DFT results

formula & symmetry & system & measured & theory & remark & result \\
\hline
cotunnite-type CaH2 & Pnma & - & formation enthalpy -182 kJ/mol (from hydrogen-saturated metal and H2 gas, van't Hoff plot) & GGA-PBE & - & formation energy per atom -0.56 eV/atom \\
Bi$_2$Ge$_2$Te$_5$ & C2/m & - & - & r²SCAN+D4 & - & net spin moment 0.00 μB per atom \\
half-Heusler PbPdZr & - & - & - & r²SCAN & - & mean atomic volume 22.2 Å³ per atom \\
Mg$_3$Sb$_2$ & P-3m1 & - & band gap 0.82 eV (hexagonal) & r²SCAN+rVV10 & - & calculated energy band gap 0.56 eV \\
Ni$_3$Sr & R-3m & - & - & r²SCAN & - & net spin moment 0.27 μB per atom \\
CuGa$_3$Hf$_3$Ni$_2$ & P-62m & - & - & r²SCAN & - & mean atomic volume 15.4 Å³ per atom \\
Fe$_4$MnSi$_3$ & Cmcm & - & - & r²SCAN & - & mean atomic volume 11.7 Å³ per atom \\
Li4FeO5 & P-1 & - & - & r²SCAN+U & - & energy gain of the FM state over the most stable alternative spin configuration -23 meV per magnetic atom \\
ordered Se$_4$I$_{0.5}$Br$_{0.5}$ & P1 & - & - & r²SCAN+rVV10 & - & mean atomic volume 29.3 Å³ per atom \\
NiPW & P-62m & compare: mixture & - & BEEF-vdW & - & energy of formation ΔE$_f$ at the BEEF-vdW level -0.318 eV/atom; BEEF-vdW ensemble spread in E$_{form}$ 0.158 eV/atom; spread in the energy relative to the mixture of competing phases 90 meV per atom; share of ensemble functionals that energetically favor it over the mixture of competing phases 37 % \\
VPoCl6 & P-31m & - & - & r²SCAN+U & - & net spin moment 0.00 μB per atom \\
RuSe$_3$Th & Pnma & - & - & r²SCAN+rVV10 & - & mean atomic volume 21.5 Å³ per atom \\
In$_3$O$_{17}$Ta$_5$ & P-1 & - & - & r²SCAN & - & net spin moment 0.00 μB per atom \\
Cl$_8$CrLi$_5$ & Cmmm & - & - & r²SCAN & the magnetic order is undecided & maximum local moment m$_{max}$ 2.71 μB; magnetic polarization J 0.13 T; energy gain of the FM state over the most stable alternative spin configuration 0.0 meV per magnetic atom \\
Bi$_3$Ca & P6$_3$/mmc & - & - & r²SCAN & - & formation energy per atom -0.36 eV/atom \\
Bi$_2$BrO$_4$Tl & Amm2 & - & - & r²SCANh & - & mean atomic volume 18.5 Å³ per atom \\